Computed values

At the PBE level, LiNbO3 in C2/m (+1.6% uniaxial strain along [100]) (remark: doubtful) shows a hole mass (harmonic mean over directions) of 1.549 m_e.
At the PBE level, ordered Na$_{0.5}$Li$_{0.5}$Ge in C2/c, no. 15 shows a density of 2.705 g/cm³, a mean distance to the nearest neighbour of 2.579 Å, a lattice constant a of 7.864 Å, a lattice constant b of 6.679 Å, a lattice constant c of 8.746 Å and a β of the conventional cell of 110.5 °.